[r²SCAN] WVO₄ (space group #31), (100)-oriented surface, d_slab = 4.2 Å: net magnetization = 0.06 μB per atom
[r²SCAN+rVV10] Ga4Se3S (space group C2/m), sheet, 3 layers: cleavage energy = 0.26 J/m2
[LDA] RuCoNi₂Si₈ (space group #69): N(E) within ~0.4 eV of E_F = 0.313 states/eV per atom
[r²SCAN+D3(BJ)] Mo₃S₅Te, P(S) defect (site 3 of 5) in a sheet, 1 in every 15 substituted (remark: doubtful): IP = 5.40 eV